When chalcopyrite MgSiAs2 is calculated with DFT (LDA), the E_form is -0.30 eV atom⁻¹.
We ran AM05 on Ti3Zn2Ga (space group P-3m1) (remark: doubtful: it includes the strain energy of another functional's geometry) and found that its E_form is -0.29 eV atom⁻¹.
When RbNa2Sc3Se6 (space group Cm) is calculated with LAK (remark: doubtful: it includes the strain energy of another functional's geometry), the E_form is -1.72 eV atom⁻¹.
When Zr2Cu2GaAl (space group P-6m2) is calculated with MACE-MPA-0 (machine-learned potential), the E_form is -0.43 eV atom⁻¹.
When Ga3InAsSb2P (space group Pm) is calculated with DFT (r2SCAN), the E_form is -0.31 eV atom⁻¹.
We ran SCAN on Cs2K2BeAs2 (space group R-3m) and found that its E_form is -0.53 eV atom⁻¹.
We ran DFT (PBEsol) on ScZnAsO (space group P4/nmm) and found that its E_form is -1.70 eV atom⁻¹.
We ran DFT (PBEsol) on TaRhP (space group P-62m) and found that its E_form is -0.88 eV atom⁻¹.
We ran vdW-DF3-opt2 on Cs2H2FI3 (space group Fmm2) and found that its E_form is -1.36 eV atom⁻¹.
When Y2CuIn (space group Fm-3m) is calculated with PET-OMAD-S (machine-learned potential), the E_form is -0.35 eV atom⁻¹.
When BaAg2PtSi (space group I4mm) is calculated with optB86b-vdW, the E_form is -0.38 eV atom⁻¹.
Measurements on Cu2GeTe3 (phase not stated) find a formation enthalpy of -92 kJ/mol (298 K, EMF). We ran DFT (PBEsol) on Cu2GeTe3 (space group Imm2) and found that its E_form is -0.05 eV atom⁻¹.